Simulation summary

crystal & functional & remark & spacing [Å] \\
\hline
Co(0001) on top of Zr-terminated SrZrO$_3$(101) (orthorhombic perovskite type) & r2SCAN+rVV10 & - & 2.27 \\
Co(0001) on top of LaGaO$_3$(120) (orthorhombic perovskite type) & r2SCAN+rVV10 & the interface didn't stay intact & 1.40 \\
V(110) on SrF2(110) (fluorite structure) & r2SCAN+rVV10 & - & 2.37 \\
Zn(0001) on MgF2(110) (rutile structure) & r2SCAN+rVV10 & - & 2.54 \\
Fe(110) on top of ZrO$_2$(101) (tetragonal zirconia structure) & r2SCAN+rVV10 & - & 1.51 \\
Bi(0001) on top of HfGeO$_4$(001) (scheelite type) & r2SCAN+rVV10 & - & 2.92 \\
CuZn(110) on top of Sr-terminated SrHfO$_3$(010) (orthorhombic perovskite type) & r2SCAN+rVV10 & - & 2.79 \\
Rh(001) on top of Y$_2$SiO$_5$(001) (X2 oxyorthosilicate type) & r2SCAN+rVV10 & - & 2.03 \\
Ir(001) on top of MgTiO$_3$(0001) (ilmenite type) & r2SCAN+rVV10 & - & 2.31 \\
Bi(0001) on top of CeO$_2$(111) (fluorite type) & r2SCAN+rVV10 & - & 2.73 \\
Sc(0001) on top of CoSi$_2$(111) (fluorite type) & r2SCAN+rVV10 & - & 1.70 \\
Al(111) on ZnO(10−10) (wurtzite structure) & r2SCAN+rVV10 & - & 2.11 \\
Pt(001) on Si3N4(10−10) (β-silicon nitride structure) & r2SCAN+rVV10 & - & 1.91 \\
Co(0001) on top of LiGaO$_2$(010) (β-NaFeO2 type) & r2SCAN+rVV10 & - & 1.44 \\
AgMg(110) on top of LaGaO$_3$(120) (orthorhombic perovskite type) & r2SCAN+rVV10 & - & 1.29 \\
Ru(0001) on SrMoO4(112) (scheelite structure) & r2SCAN+rVV10 & - & 1.64 \\